Computed values

We ran r2SCAN+rVV10//rev-vdW-DF2 on the reaction MoCp2Cl2* + Zn* → MoCp2Cl* + ZnCl* on Mo(110) (remark: the same calculation in rev-vdW-DF2 missed its lab check; the path may rise further; the barrier may be far too high, as the path may not begin at the reactant's lowest pose; only an estimate, as no saddle converged) and found that its activation barrier from reactants adsorbed at infinite separation is 2.53 eV.
When the reaction Al(N(CH3)2)* + H* → Al* + HN(CH3)2* on Al-terminated θ-CuAl2(001) is calculated with r2SCAN+rVV10//rev-vdW-DF2 (remark: the same calculation in rev-vdW-DF2 missed its lab check; the saddle is only one stage's, and another may be higher; DFT didn't follow the whole path), the activation barrier from reactants adsorbed at infinite separation is 1.31 eV.
When Ta(CH3)3Cl* + AlH(CH3)2Cl* → TaH(CH3)3Cl* + Al(CH3)2Cl* on Al3Ta(110) (Al termination) is calculated with rev-vdW-DF2 (remark: this method missed its lab check), the activation barrier from reactants adsorbed at infinite separation is 0.96 eV.
We ran r2SCAN+rVV10//rev-vdW-DF2 on adsorbed CoCl2 + adsorbed H → adsorbed CoCl + adsorbed HCl on Si-terminated CoSi2(111) (remark: the same calculation in rev-vdW-DF2 missed its lab check; the saddle is only one stage's, and another may be higher; DFT didn't follow the whole path; the top lies below the separated reactants or products) and found that its activation barrier from reactants adsorbed at infinite separation is 1.08 eV.
When the Langmuir–Hinshelwood step EtCp_ad + O_ad → cyclo[C(CHCH3)CHCHCHCH]_ad + OH_ad on Rh(111) is calculated with rev-vdW-DF2 (remark: this method missed its lab check; the barrier may be too low, as DFT didn't follow the whole path), the activation barrier from reactants adsorbed at infinite separation is 1.08 eV.
When the reaction IrF6* + B* → IrF5* + BF* on Ir(211) is calculated with RPBE//rev-vdW-DF2, the activation barrier from reactants adsorbed at infinite separation is 0.83 eV.
We ran RPBE//rev-vdW-DF2 on the reaction MoF6* + SiH3* → MoF5* + SiH3F* on the Si-terminated tetragonal MoSi2(112) surface (remark: the saddle is only one stage's, and another may be higher; DFT didn't follow the whole path) and found that its activation barrier from reactants adsorbed at infinite separation is 1.68 eV.
We ran optB88-vdW//rev-vdW-DF2 on the conversion of C6H6* and O* to OH* and cyclic CCHCHCHCHCH* on ruthenium (10-11) (remark: the same calculation in rev-vdW-DF2 missed its lab check) and found that its activation barrier from reactants adsorbed at infinite separation is 1.55 eV.